Computed values

r²SCAN run on Sc₂Hf₃Ge₄ (001) (Pnma) finished: E_vac − E_F = 3.89 eV
r²SCAN run on Ti₂IrBe (110) (Fm3̄m) finished: E_vac − E_F = 4.17 eV
r²SCAN run on Fe₂Co (101̄4) (P3̄m1) finished: E_vac − E_F = 4.20 eV
GGA-PBEsol run on LiZrNbN₃ (001) (Cmcm) finished: E_vac − E_F = 3.25 eV
r²SCAN run on A15 Mo₃Ga (310) finished: E_vac − E_F = 4.39 eV
r²SCAN run on ZrPdAu₂ (101) (Pmmn) finished: E_vac − E_F = 4.81 eV
r²SCAN run on NiGe₂ (nickel digermanide) (P4/mbm), (112) slab, no spin finished: E_vac − E_F = 4.68 eV
r²SCAN run on ReN (Pm-3m), (310) surface finished: E_vac − E_F = 4.88 eV